DFT results

compound; space group; system; functional; result; experiment
MnNi₂Al; Fm3̄m, no. 225; -; DFT-PBE; "N(E) within ~0.4 eV of E_F 0.677 states/eV per atom; spin polarization P close to the Fermi level -32.90 %; max. atomic spin moment m_s 3.277 μ_B"; -
(112̄0)-oriented Zn₂SSe surface; R3m, no. 160; 7.8 Å film; DFT (LDA); EA 3.8 eV; -
(1 1 0)-oriented Rb₂SiF₆ surface; Fm3̄m, no. 225; 12.2 Å film; DFT-r2SCAN; EA 0.8 eV; -
(1 1 0)-oriented rocksalt KF surface; -; 3.8 Å film; PBE+D3(BJ); ionization potential 5.8 eV; KF (Fm-3m): ionisation energy 10.44 eV (photoelectric threshold)